Calculations on the reaction [C6H6N]* + HfCl4 → Cl* + [C6H6N]HfCl3 at a full inhibitor layer of aniline (bound by aniline + OH* → C6H6N* + H2O; 4.2 per nm²) on amorphous HfO2 surface with an OH density of 6.7 nm⁻² (1.19 nm² cell, gas at 10 Pa) with transition-state theory on rev-vdW-DF2//r²SCAN+rVV10 (remark: not checked against measurements; from a constrained structure, not a true saddle; one patch of a glass that a learned potential made; with estimated vibrations) yield a log10 of the net turnover frequency in s⁻¹ at 150 °C, neglecting competing reactions of -11.3, a log10 of the net turnover frequency in s⁻¹ at 250 °C, neglecting competing reactions of -9.5 and a log10 of the net turnover frequency in s⁻¹ at 350 °C, neglecting competing reactions of -8.3. Calculations on the reaction O-H* + HfCl4 → O-HfCl3* + HCl at a full inhibitor layer of (dimethylamino)trimethylsilane (bound by SiMe3(NMe2) + H* → SiC3H9* + C2H7N; 0.7 per nm²) on methylated amorphous SiO2 with 2.8 Si-CH3/nm² and 1.4 OH/nm² (model of SiOCH) (1.45 nm² cell, gas at 10 Pa) with transition-state theory on r²SCAN+rVV10 (remark: not checked against measurements; one patch of a glass that a learned potential made; the slab may have a lower form; with estimated vibrations) yield a log10 of the net turnover frequency in s⁻¹ at 150 °C, neglecting competing reactions of -2.1, a log10 of the net turnover frequency in s⁻¹ at 250 °C, neglecting competing reactions of -1.7 and a log10 of the net turnover frequency in s⁻¹ at 350 °C, neglecting competing reactions of -1.4. Calculations on the reaction HfCp(NMe2)3 → C11H22HfN3* + H* (by C-H scission; HfCp(NMe2)3 = (cyclopentadienyl)tris(dimethylamido)hafnium) at a full inhibitor layer of 3-hexyne (bound by hexyne → C6H9* + ½ H2; 3.2 per nm²), less one molecule per cell, on bare Ru(0001) (1.57 nm² cell, gas at 10 Pa) with transition-state theory on r²SCAN+rVV10 (remark: not checked against measurements; assumes that the H is carried off; with estimated vibrations) yield a log10 of the net turnover frequency in s⁻¹ at 150 °C, neglecting competing reactions of -8.3, a log10 of the net turnover frequency in s⁻¹ at 250 °C, neglecting competing reactions of -8.0 and a log10 of the net turnover frequency in s⁻¹ at 350 °C, neglecting competing reactions of -7.8. Calculations on the reaction TiCl4 → TiCl3* + Cl* at a full inhibitor layer of acetylacetone (enol) (bound by Hacac → C5H7O2* + ½ H2; 3.4 per nm²) on clean (100) surface of TiN (1.78 nm² cell, gas at 10 Pa) with transition-state theory on r²SCAN+rVV10 (remark: not checked against measurements; the adsorbed precursor is ionized, so this holds only at about one per cell; the product can fall back, so it assumes a further step that takes 1 s; with estimated vibrations) yield a log10 of the net turnover frequency in s⁻¹ at 150 °C, neglecting competing reactions of -10.2, a log10 of the net turnover frequency in s⁻¹ at 250 °C, neglecting competing reactions of -10.7 and a log10 of the net turnover frequency in s⁻¹ at 350 °C, neglecting competing reactions of -11.1. Calculations on the reaction [C11H19O2]* + HfCp(NMe2)3 → NMe2* + [C11H19O2]Hf(C5H5)(NMe2)2* (HfCp(NMe2)3 = (cyclopentadienyl)tris(dimethylamido)hafnium) at a full inhibitor layer of 2,2,6,6-tetramethyl-3,5-heptanedione (enol) (bound by Hthd → C11H19O2* + ½ H2; 1.3 per nm²) on bare Cu(111) surface (1.48 nm² cell, gas at 10 Pa) with transition-state theory on r²SCAN+rVV10 (remark: not checked against measurements; a product has no bond to the surface, and might desorb; from a constrained structure, not a true saddle; the top may be a constrained point on the way into the layer; with estimated vibrations) yield a log10 of the net turnover frequency in s⁻¹ at 150 °C, neglecting competing reactions of -10.8, a log10 of the net turnover frequency in s⁻¹ at 250 °C, neglecting competing reactions of -9.2 and a log10 of the net turnover frequency in s⁻¹ at 350 °C, neglecting competing reactions of -8.1. With transition-state theory on rev-vdW-DF2//r²SCAN+rVV10, we obtain for the reaction MoCl4* + H2 → MoHCl3* + HCl on amorphous TiO2 with 4.1 OH/nm², functionalized by O-H* + MoCl5 → O-MoCl4* + HCl (1.46 nm² cell, gas at 10 Pa) (remark: not checked against measurements; one patch of a glass that a learned potential made) a log10 of the net turnover frequency in s⁻¹ at 150 °C, neglecting competing reactions of -12.7, a log10 of the net turnover frequency in s⁻¹ at 250 °C, neglecting competing reactions of -9.3, a log10 of the net turnover frequency in s⁻¹ at 350 °C, neglecting competing reactions of -6.9 and a log10 of the net turnover frequency in s⁻¹ at 450 °C, neglecting competing reactions of -5.3. Calculations on the reaction Mo(CO)6 → Mo(CO)5* + CO at a full inhibitor layer of methanesulfonic acid (bound by MeSO3H + OH* → CH3SO3* + H2O; 3.6 per nm²), less one molecule per cell, on amorphous Al2O3 surface with an OH density of 7.2 nm⁻² (1.11 nm² cell, gas at 10 Pa) with transition-state theory on rev-vdW-DF2//r²SCAN+rVV10 (remark: not checked against measurements; from a constrained structure, not a true saddle; one patch of a glass that a learned potential made; the slab has a lower form; with estimated vibrations) yield a log10 of the net turnover frequency in s⁻¹ at 150 °C, neglecting competing reactions of -17.3, a log10 of the net turnover frequency in s⁻¹ at 250 °C, neglecting competing reactions of -13.9 and a log10 of the net turnover frequency in s⁻¹ at 350 °C, neglecting competing reactions of -11.6. Calculations on the reaction MoO2Br* + H2 → MoHO2* + HBr on amorphous Si3N4 with 4.3 NH2 and 4.3 NH per nm², carrying the product of N-H* + MoO2Br2 → N-MoO2Br* + HBr (1.16 nm² cell, gas at 10 Pa) with transition-state theory on ωB97M-V//r²SCAN+rVV10 (remark: not checked against measurements; its edge-sharing tetrahedra may be unusually reactive; one patch of a glass that a learned potential made; the adsorbed by-product has given its proton to another atom; the precursor's own reaction is doubtful; the slab has a lower form) yield a log10 of the net turnover frequency in s⁻¹ at 150 °C, neglecting competing reactions of -11.9, a log10 of the net turnover frequency in s⁻¹ at 250 °C, neglecting competing reactions of -9.2, a log10 of the net turnover frequency in s⁻¹ at 350 °C, neglecting competing reactions of -7.4 and a log10 of the net turnover frequency in s⁻¹ at 450 °C, neglecting competing reactions of -6.1. Calculations on the reaction Ru(EtCp)2 → Ru(EtCp)* + EtCp* (Ru(EtCp)2 = bis(ethylcyclopentadienyl)ruthenium) at a full inhibitor layer of butanal (bound by butanal → C4H7O* + ½ H2; 6.1 per nm²) on bare Co(0001) surface (1.47 nm² cell, gas at 10 Pa) with transition-state theory on rev-vdW-DF2//r²SCAN+rVV10 (remark: not checked against measurements; a structure isn't fully relaxed; a surface atom is drawn up, over an unknown barrier; from a constrained structure, not a true saddle; the final products' energy is unknown; the top may be a constrained point on the way into the layer; with estimated vibrations) yield a log10 of the net turnover frequency in s⁻¹ at 150 °C, neglecting competing reactions of -53.7, a log10 of the net turnover frequency in s⁻¹ at 250 °C, neglecting competing reactions of -43.7 and a log10 of the net turnover frequency in s⁻¹ at 350 °C, neglecting competing reactions of -36.8. Calculations on the reaction [C4H9O3P]H* + HfCl4 → [C4H9O3P]HfCl3* + HCl at a full inhibitor layer of butylphosphonic acid (bound by BuPO3H2 + OH* → PC4H10O3* + H2O; 3.4 per nm²) on amorphous MoO3 with an OH density of 4.1 nm⁻², as a model of native Mo oxide (1.46 nm² cell, gas at 10 Pa) with transition-state theory on ωB97M-V//r²SCAN+rVV10 (remark: not checked against measurements; a chelated product may be lower; a structure isn't fully relaxed; from a constrained structure, not a true saddle; one patch of a glass that a learned potential made; with estimated vibrations) yield a log10 of the net turnover frequency in s⁻¹ at 150 °C, neglecting competing reactions of 4.2, a log10 of the net turnover frequency in s⁻¹ at 250 °C, neglecting competing reactions of 4.1 and a log10 of the net turnover frequency in s⁻¹ at 350 °C, neglecting competing reactions of 4.1. With transition-state theory on rev-vdW-DF2//r²SCAN+rVV10, we obtain for the reaction MoCl5 → MoCl4* + Cl* at a full inhibitor layer of trimethylamine (bound by NMe3 → C3H8N* + ½ H2; 3.4 per nm²) on bare W(110) surface (1.48 nm² cell, gas at 10 Pa) (remark: not checked against measurements; the product can fall back, so it assumes a further step that takes 1 s; with estimated vibrations) a log10 of the net turnover frequency in s⁻¹ at 250 °C, neglecting competing reactions of -3.1, a log10 of the net turnover frequency in s⁻¹ at 400 °C, neglecting competing reactions of -2.2 and a log10 of the net turnover frequency in s⁻¹ at 550 °C, neglecting competing reactions of -1.6. With transition-state theory on optB88-vdW//r²SCAN+rVV10, we obtain for the reaction Mo(CO)6 → Mo(CO)5* + CO on (OH + H)/Si(100)-(2×1) (1 OH and 1 H per dimer, all OH on the same side of the row) (1.18 nm² cell, gas at 10 Pa) (remark: r2SCAN+rVV10 missed its lab check on sticking probabilities) a log10 of the net turnover frequency in s⁻¹ at 150 °C, neglecting competing reactions of -9.1, a log10 of the net turnover frequency in s⁻¹ at 250 °C, neglecting competing reactions of -7.4, a log10 of the net turnover frequency in s⁻¹ at 350 °C, neglecting competing reactions of -6.3 and a log10 of the net turnover frequency in s⁻¹ at 450 °C, neglecting competing reactions of -5.4. Calculations on the reaction Ru(tmm)(CO)3 → Ru(tmm)(CO)2* + CO (Ru(tmm)(CO)3 = tricarbonyl(trimethylenemethane)ruthenium) at a full inhibitor layer of ethanol (bound by EtOH + OH* → C2H5O* + H2O; 4.7 per nm²) on amorphous Ta2O5 surface with an OH density of 4.7 nm⁻² (1.27 nm² cell, gas at 10 Pa) with transition-state theory on ωB97M-V//r²SCAN+rVV10 (remark: not checked against measurements; a surface atom is drawn up, over an unknown barrier; from a constrained structure, not a true saddle; one patch of a glass that a learned potential made; the final products' energy is unknown; the slab has a lower form; with estimated vibrations) yield a log10 of the net turnover frequency in s⁻¹ at 150 °C, neglecting competing reactions of -39.1, a log10 of the net turnover frequency in s⁻¹ at 250 °C, neglecting competing reactions of -31.8 and a log10 of the net turnover frequency in s⁻¹ at 350 °C, neglecting competing reactions of -26.8. With transition-state theory on optB88-vdW//r²SCAN+rVV10, we obtain for the reaction Mo(NtBu)2(NMe2)2 → Mo(NtBu)(NMe2)2* + NtBu* (Mo(NtBu)2(NMe2)2 = bis(tert-butylimido)bis(dimethylamido)molybdenum) at a full inhibitor layer of acetylacetone (enol) (bound by Hacac → C5H7O2* + ½ H2; 3.3 per nm²), less one molecule per cell, on bare Mo(110) (1.54 nm² cell, gas at 10 Pa) (remark: not checked against measurements; from a constrained structure, not a true saddle; its electronic state is in doubt; the final products' energy is unknown; with estimated vibrations) a log10 of the net turnover frequency in s⁻¹ at 150 °C, neglecting competing reactions of -50.3, a log10 of the net turnover frequency in s⁻¹ at 250 °C, neglecting competing reactions of -41.9 and a log10 of the net turnover frequency in s⁻¹ at 350 °C, neglecting competing reactions of -36.2. Calculations on the reaction SiMe3(NMe2) → SiMe3* + NMe2* (SiMe3(NMe2) = (dimethylamino)trimethylsilane) on bare WC(0001), ending in W (0.88 nm² cell, gas at 10 Pa) with transition-state theory on rev-vdW-DF2//r²SCAN+rVV10 (remark: this method missed its lab check on sticking probabilities; a higher saddle may lie on the way; a lower, reacted state exists; an unconfirmed saddle; crowded by its periodic images; with estimated vibrations) yield a log10 of the net turnover frequency in s⁻¹ at 150 °C, neglecting competing reactions of 2.6, a log10 of the net turnover frequency in s⁻¹ at 250 °C, neglecting competing reactions of 1.3, a log10 of the net turnover frequency in s⁻¹ at 350 °C, neglecting competing reactions of 0.2 and a log10 of the net turnover frequency in s⁻¹ at 450 °C, neglecting competing reactions of -1.7.